Computed values

an O vacancy in amorphous In-Ga-Zn oxide (In:Ga:Zn = 3:1:2) (168-atom sample no. 7) was studied in HISS (remark: a learned potential made the glass; not checked against measurements; the highest saddle's energy is only estimated), where its long-range migration barrier from the lowest-energy site, charge state +2 equals 1.99 eV.